According to rev-vdW-DF2//r2SCAN+rVV10, the reaction MoF6 → MoF5* + F* (opening one of the surface's Si-N bonds) on amorphous Si3N4 film surface with NH2 and NH site densities of 4.3 and 4.3 nm⁻², respectively (1.16 nm² supercell) (remark: r2SCAN+rVV10 missed its lab check on barriers; its edge-sharing tetrahedra may be unusually reactive; one patch of a glass that a learned potential made; the slab has a lower form) has an activation barrier from the adsorbed state of 0.50 eV and a transition-state energy relative to the separated reactants of -0.45 eV.
According to HSE06 hybrid DFT, a nitrogen interstitial in cubic BN in No. 216 (most stable configuration of each charge state) (remark: not checked against measurements) has a minimum principal component of the elastic dipole tensor for q = 0 (positive = expansive) of 11.3 eV, an intermediate eigenvalue of the elastic dipole tensor in charge state 0 (positive for lattice expansion) of 23.1 eV and a largest principal value of the elastic dipole tensor in charge state 0 (positive for lattice expansion) of 44.9 eV.
According to r2SCAN+rVV10, a free-standing (100) film of 6 cation layers cut from polar orthorhombic (Pca21) ZrO2 (polar axis c, 1×2 cell, bare, doped with 1 La for Zr and 1 interstitial H per 51 Å² cell, dopants in the outermost cation layer) (remark: not checked against measurements; the doped film is only metastable) has a ⟨ECoN⟩ of La of 3.8, a mean La bond distance of 2.315 Å, an average Bader charge on the lanthanum atoms of 2.18 e, a shortest d(La–H) of 2.93 Å and a change in bond vectors far from the dopant atoms (mean) of 0.01 Å.
According to r2SCAN+rVV10, the reaction O-H* + Hf(MeCp)2Me(OMe) → O-Hf(MeCp)2(OMe)* + CH4 (Hf(MeCp)2Me(OMe) = methoxo(methyl)bis(methylcyclopentadienyl)hafnium) on non-crystalline HfO2 with 6.7 surface OH groups per square nanometer (1.19 nm² supercell) (remark: this method missed its lab check on barriers; a lower path may exist; one patch of a glass that a learned potential made) has an activation barrier from the adsorbed state of 0.93 eV and a transition-state energy relative to the separated reactants of -0.62 eV.
At the transition-state theory on HSE06-D3(BJ)//r2SCAN+rVV10 level, the reaction [C4H10O3P]* + Mo(cht)(CO)3 → [C4H10O3P]Mo(cht)(CO)2* + CO (Mo(cht)(CO)3 = tricarbonyl(cycloheptatriene)molybdenum) at a full inhibitor layer of butylphosphonic acid (bound by BuPO3H2 + OH* → PC4H10O3* + H2O; 5.4 per nm²), less one molecule per cell, on non-crystalline Al2O3 with 7.2 surface OH groups per square nanometer (1.11 nm² surface unit cell, gas-phase pressure of 10 Pa) (remark: not checked against measurements; one patch of a glass that a learned potential made; the reference layer relaxed to a lower form; the separated products may be too high; the slab has a lower form; with estimated vibrations) shows an Arrhenius desorption energy E_des of the gaseous product, T = 250 °C of 0.43 eV and a lg(k_des/s⁻¹) for gaseous product desorption, T = 250 °C of 11.7.
At the CCSD(T)//ωB97X-D3(BJ) level, gaseous GaMe(NHMe) (name: methyl(methylamido)gallium) (remark: not checked against measurements) shows an IE_v of 7.34 eV, an IP_ad of 6.20 eV, an EA_v of 0.79 eV, an adiabatic electron affinity EA_ad of 1.25 eV and an anion vertical electron detachment energy (VEDE) of 1.57 eV.
At the a collision-limit estimate on ωB97M(2)//PBE0-D3(BJ) level, the gas-phase reaction VCl → V + Cl (remark: not checked against measurements; a ground state's spin is unsure) shows an upper limit of log10 k∞ (k∞ in s⁻¹) at 200 °C of -30.9, an upper limit of log10 k∞ (k∞ in s⁻¹) at 300 °C of -22.9 and an upper limit of log10 k∞ (k∞ in s⁻¹) at 400 °C of -17.3.
At the r2SCAN+rVV10 level, Ti-site-substituted BaTiO3 in the perovskite structure (6 Sn per 8 f.u.) (stress-free crystal modeled by one SQS with P4mm symmetry, pseudocubic lattice constants a ≤ b ≤ c) (remark: not checked against measurements) shows a lattice constant a of 4.081 Å, a lattice constant b of 4.081 Å, a lattice parameter c of 4.119 Å, a formula unit volume Vfu of 68.59 Å³ and a mean metal–anion–metal bridging angle between octahedra of 178.3 degrees.